| compound | symmetry | system | functional | ħω_p (Drude) [eV] |
|---|---|---|---|---|
| Rh4GeP | P4/mmm, No. 123 | wavelength: 960, thickness: 10 | r2SCAN, from the optical spectrum | 6.87 |